Compound & Symmetry & Theory & Remark & Result \\
\hline
La2Pt4InGe3 & P-4m2 & DFT-r2SCAN & - & states at the Fermi level 0.52 per eV per atom \\
Y3Pd3Ag2 & P63/mcm & DFT-r2SCAN & - & nearest neighbours (Ag–Ag) 2.81 Å; nearest neighbours (Y–Pd) 2.83 Å \\
orthorhombic K₅CrO₄F₂ & Amm2 & r2SCAN+U shifted to the HSE06 gap & - & theoretical onset above band gap 1.51 eV; onset of direct absorption at 10 per μm 4.97 eV; direct absorption at 589 nm 0.00 per μm; efficiency of an ideal solar cell 0.5 μm thick by direct absorption 0.1 % \\
monoclinic Rb₂UNp₂S₆ & C2/m & DFT-HSE06 & - & theoretical least direct gap 2.13 eV \\
La3PtSi3 & C2/m & DFT-r2SCAN & - & states at Fermi level with spin-orbit coupling 0.40 per eV per atom; cohesive energy with spin-orbit coupling 5.36 eV/atom \\
orthorhombic Pt₇Ag₅ & Pmm2 & DFT-r2SCAN & - & resistivity times mean free path along worst axis 19.7 ×10⁻¹⁶ Ω m² \\
Mn2Ni3As & R-3m & DFT-r2SCAN & - & absorption of a small sphere in water (400 to 700 nm) 17 μm²/μm³; absorption of a small sphere in water (700 to 1350 nm) 4.6 μm²/μm³ \\
monoclinic Zn₂In₂Ga₃ & C2/m & DFT-r2SCAN & metallic, and in good metals electrons carry most of the heat & bulk over shear modulus 5.11; longitudinal sound speed 3.14 km/s; transverse sound speed 1.24 km/s; mean sound speed 1.40 km/s; Debye temperature 155 K; minimum lattice thermal conductivity 0.43 W/(m K) \\
Li2Cu3(SeO3)2(SeO4)2 & C2/c & r2SCAN+U & - & theoretical least direct gap 2.49 eV \\
triclinic C₂₀H₄₂S₂ & P1̄ & r2SCAN+rVV10 & - & electron mass (at 15° from a) 1.1 m_e; electron mass (at 15° from the normal to the ac plane) 2.4 m_e \\
Ba2Ir3AgSn4 & P-4m2 & DFT-r2SCAN & - & absorption of a small sphere in water (400 to 700 nm) 27 μm²/μm³; absorption of a small sphere in water (700 to 1350 nm) 6.5 μm²/μm³ \\
hexagonal LaMg₅ & P6/mmm & DFT-r2SCAN & - & mean Bader charge (La) 1.09 e \\
rhombohedral Cs₄K₃NaF₈ & R3̄m & DFT-r2SCAN & - & energy of formation -2.84 eV per atom \\
orthorhombic VRu₂Rh₅ & Fmm2 & DFT-r2SCAN & - & absorption of a small sphere in water (400 to 700 nm) 6.3 μm²/μm³; absorption of a small sphere in water (700 to 1350 nm) 2.1 μm²/μm³ \\
Y3PtIn3Ge2 & P-62m & DFT-r2SCAN & - & mean interband ε2 from 800 to 2500 nm 17 \\
hexagonal RbAmO₂(CO₃) & P6₃/mmc & DFT-r2SCAN & - & bulk over shear modulus 1.77; longitudinal sound speed 3.25 km/s; transverse sound speed 1.84 km/s; mean sound speed 2.05 km/s; Debye temperature 247 K; minimum lattice thermal conductivity 0.63 W/(m K) \\
monoclinic CsMnS₂ & C2/m & r2SCAN+rVV10 & - & mean electron mass 1.20 electron masses \\
orthorhombic NiVTe₂ & Pmna & r2SCAN+rVV10 & - & electrons per atom (filled shells, Ni 3d) 8.9; band centre from the Fermi level (filled shells, Ni 3d) -2.23 eV; electrons per atom (filled shells, V 3d) 3.9; band centre from the Fermi level (filled shells, V 3d) -1.84 eV; electrons per atom (filled shells, Te 5s) 1.8; band centre from the Fermi level (filled shells, Te 5s) -11.78 eV \\
tetragonal Y₂PtGa & P4/mmm & DFT-r2SCAN & - & interband ε2 (3 eV) 11; interband ε2 (5 eV) 8.5 \\
tetragonal HfNiRhZn & I4̄m2 & DFT-r2SCAN & - & shear modulus 67.5 GPa; Young's modulus 180 GPa; Poisson ratio 0.34; density 11.7 g/cm³; hydrostatic bulk modulus 183 GPa; universal anisotropy index 1.2 \\
trigonal NaPuVCl₆ & P3̄1c & r2SCAN+U+rVV10 & - & nearest neighbours (V–Cl) 2.50 Å; nearest neighbours (Pu–Cl) 2.72 Å; nearest neighbours (Na–Cl) 2.79 Å \\
orthorhombic PdAgZn₅ & Imma & DFT-r2SCAN & - & volume 15.5 Å³ per atom \\
rhombohedral RbTlGa₂Br₈ & R3̄ & r2SCAN+rVV10 & - & mean electron mass 0.51 electron masses \\
trigonal HgAlTeBr & P3m1 & r2SCAN+rVV10 & - & electron mass (in the ab plane) 0.26 m_e; electron mass (along c) 0.78 m_e \\